Calculated properties

At the DFT (r2SCAN) level, an ordered alloy with Ta on 1 of 16 Cu sites in Cu in Fm-3m (neutral Cu15Ta cell of symmetry Im-3m) shows a mean lattice constant a (of the host's cell) of 3.623 Å.
At the G0W0@ωB97X-D3(BJ)//ωB97X-D3(BJ) level, gaseous Ni(OH)(dmamp) (name: (1-dimethylamino-2-methyl-2-propoxo)(hydroxo)nickel) (remark: not checked against measurements) shows a binding energy of occupied level 7 (counted from the highest, with levels of like energy grouped) of 10.0 eV, a binding energy of occupied level 8 (counted from the highest, with levels of like energy grouped) of 10.2 eV, a binding energy of occupied level 9 (counted from the highest, with levels of like energy grouped) of 10.3 eV, a binding energy of occupied level 10 (counted from the highest, with levels of like energy grouped) of 10.5 eV, a binding energy of occupied level 11 (counted from the highest, with levels of like energy grouped) of 11.2 eV and a binding energy of occupied level 12 (counted from the highest, with levels of like energy grouped) of 11.7 eV.
According to a mean-field microkinetic model on r²SCAN+rVV10//rev-vdW-DF2 (worse than guessing on published processes), the thermal ALD recipe for CoSi$_{2}$ on CoSi$_{2}$(110) (Co/Si termination, pulse 1: CpCo(CO)2, pulse 2: SiHCl$_{3}$, pulse 3: H$_{2}$) (doses: 10 Pa for 2 s then 100 Pa for 10 s then 100 Pa for 10 s, with 5 s purges) (remark: this model missed its lab check; the precursor already loosens a ligand as it lands; the model has no sink for the precursor's carbon, so any that stays limits growth; etching, with solid C favoured; that may be false, as this functional puts deposition too far uphill; etching may be this functional's error) has a net Co growth per cycle (400 °C) of -0.56 atoms/nm² and a net Si growth per cycle (400 °C) of -1.1 atoms/nm².
According to DFT (PBEsol), a single Au adatom at a B step (with a triangular microfacet) of Zn(0001) (remark: the adatom is metastable, as it's lower once it enters or rearranges the surface) has an energy at the step's foot relative to the terrace of -1.034 eV.